First-principles data

In₃Ag₅O₄ (space group C2/m), external pressure of 6 GPa / PBEsol / mean atomic volume: 17.0 A^3/atom
Ruddlesden-Popper Sr₂ZrO₄, (001) plane strained biaxially by -4.5%, remaining dimensions unchanged / HSE06@PBE / computed E_gap: 5.52 eV
Fe₂CoPt₂Ni₃ (space group Pmm2) / PW91 / DOS near E_F (about ±0.2 eV): 0.626 states/eV per atom / near-E_F spin polarization: -42.98 % / highest spin magnetic moment among all atomic sites: 2.948 μB
NbP (space group I41md), -3% biaxial strain in the (110) plane, other dimensions held / PET-OMat-S (machine-learned potential) / strain energy: 44.36 meV per atom / avg. in-plane stress (+ = tension): -15.87 GPa
Al₅GaP₆ (space group P31m), -1.6% isotropic strain within the (0001) plane / GFN1-xTB (tight binding) (remark: without LO-TO splitting) / highest-frequency Γ mode without LO–TO splitting: 406 1/cm
ScNbH₂ (space group Pmmm), +1.2% isotropic strain within the (100) plane / PBE / DOS near E_F (about ±0.2 eV): 0.460 states/eV per atom / strain energy: 2.388 meV per atom / avg. in-plane stress (+ = tension): 2.979 GPa
Ga₂B₂N₃Sb (space group Pmm2) / rev-vdW-DF2 / mass per unit volume: 4.486 g/cc / mean nearest-neighbor separation: 1.749 Å / unit-cell edge length a: 3.137 Å / length of lattice vector b: 6.854 Å / length of lattice vector c: 5.593 Å / mean bond length between the Sb site and its 3 nearest neighbours: 2.113 Å
TiPd2Ir (space group Fm-3m) / MS2 (remark: doubtful: it includes the strain energy of another functional's geometry) / E_form: -0.23 eV per atom